{"formula": "clean Mo(110) surface", "case": "reaction Mo(CO)6 → Mo(CO)5* + CO* at a full inhibitor layer of trimethylamine (bound by NMe3 → C3H8N* + ½ H2; 3.3 per nm²), less one molecule per cell,, 1.54 nm² supercell, gas pressure 10 Pa", "xc": "transition-state theory on r2SCAN+rVV10", "remark": "not checked against measurements; from a constrained structure, not a true saddle; the inhibitors move aside, over an unknown barrier; with estimated vibrations", "log10 of the backward rate constant (s⁻¹) at 250 °C": 8.8, "decadic logarithm of the reaction probability per incident molecule at 250 °C": 0.0}
{"formula": "clean W(110) surface", "case": "reaction HfCp(OMe)3 → C8H13HfO3* + H* (by C-H scission; HfCp(OMe)3 = (cyclopentadienyl)trimethoxohafnium) at a full inhibitor layer of acetylacetone (enol) (bound by Hacac → C5H7O2* + ½ H2; 2.7 per nm²), less one molecule per cell,, 1.48 nm² supercell, gas pressure 10 Pa", "xc": "transition-state theory on r2SCAN+rVV10", "remark": "not checked against measurements; from a constrained structure, not a true saddle; other bonds change too; with estimated vibrations", "log10 of the backward rate constant (s⁻¹) at 250 °C": -7.1}
{"formula": "amorphous Si3N4 with 4.3 NH2 and 4.3 NH per nm², carrying the product of N-H* + MoO2Br2 → N-MoO2Br* + HBr", "case": "reaction MoO2Br* + H2 → MoHO2* + HBr, 1.16 nm² cell, gas at 10 Pa", "xc": "transition-state theory on optB88-vdW//r2SCAN+rVV10", "remark": "not checked against measurements; its edge-sharing tetrahedra may be unusually reactive; one patch of a glass that a learned potential made; the adsorbed by-product has given its proton to another atom; the precursor's own reaction is doubtful; the slab has a lower form", "log10 of the backward rate constant (s⁻¹) at 250 °C": 8.3, "Arrhenius activation energy for desorption of the gaseous product at 250 °C [eV]": 0.65, "log10 of the desorption rate constant of the gaseous product in s⁻¹ at 250 °C": 9.3}
{"formula": "bare Cu(111)", "case": "reaction Hf(NMe2)4 → C8H23HfN4* + H* (by C-H scission; Hf(NMe2)4 = tetrakis(dimethylamido)hafnium) at a full inhibitor layer of methanethiol (bound by MeSH → CH3S* + ½ H2; 6.1 per nm²), 1.48 nm² cell, gas at 10 Pa", "xc": "transition-state theory on r2SCAN+rVV10", "remark": "not checked against measurements; an unconfirmed saddle; other bonds change too; the inhibitors move aside, over an unknown barrier; with estimated vibrations", "log10 of the backward rate constant (s⁻¹) at 250 °C": 3.3}
{"formula": "pristine (100) surface of TiN", "case": "reaction Mo(NtBu)2(NMe2)2 → Mo(NtBu)2(NMe2)* + NMe2* (Mo(NtBu)2(NMe2)2 = bis(tert-butylimido)bis(dimethylamido)molybdenum) at a full inhibitor layer of 3-hexyne (bound by hexyne → C6H9* + ½ H2; 2.8 per nm²), 1.78 nm² supercell, gas pressure 10 Pa", "xc": "transition-state theory on rev-vdW-DF2//r2SCAN+rVV10", "remark": "not checked against measurements; a product has no bond to the surface, and might desorb; an unconfirmed saddle; its electronic state is in doubt; other bonds change too; the inhibitors move aside, over an unknown barrier; with estimated vibrations", "log10 of the backward rate constant (s⁻¹) at 250 °C": 0.7}
{"formula": "bare Ru(0001)", "case": "reaction Ru(EtCp)(dmpd) → C14H19Ru* + H* (by C-H scission; Ru(EtCp)(dmpd) = (2,4-dimethylpentadienyl)(ethylcyclopentadienyl)ruthenium), 1.01 nm² cell, gas at 10 Pa", "xc": "transition-state theory on rev-vdW-DF2//r2SCAN+rVV10", "remark": "this method missed its lab check on sticking probabilities; a lower path may exist", "log10 of the backward rate constant (s⁻¹) at 250 °C": 5.4, "decadic logarithm of the reaction probability per incident molecule at 250 °C": 0.0}
{"formula": "amorphous HfO2 with 6.7 OH per nm²", "case": "reaction HfCl4 → HfCl3* + Cl* at a full inhibitor layer of trimethoxy(propyl)silane (bound by Si(nPr)(OMe)3 + H* → SiC5H13O2* + CH4O; 2.5 per nm²), 1.19 nm² cell, gas at 10 Pa", "xc": "transition-state theory on r2SCAN+rVV10", "remark": "not checked against measurements; from a constrained structure, not a true saddle; in the adsorbed product the ligand only bridges to the surface; one patch of a glass that a learned potential made; the top may be a constrained point on the way into the layer; with estimated vibrations", "log10 of the backward rate constant (s⁻¹) at 250 °C": 4.4}
{"formula": "amorphous Al2O3 with 7.2 OH per 100 Å² of surface", "case": "reaction O-H* + PCl3 → O-PCl2* + HCl, 1.11 nm² supercell, gas pressure 10 Pa", "xc": "transition-state theory on ωB97M-V//r2SCAN+rVV10", "remark": "r2SCAN+rVV10 missed its lab check on sticking probabilities; a lower path may exist; one patch of a glass that a learned potential made; other bonds change too; the slab has a lower form", "log10 of the backward rate constant (s⁻¹) at 250 °C": -7.3, "decadic logarithm of the reaction probability per incident molecule at 250 °C": -7.4}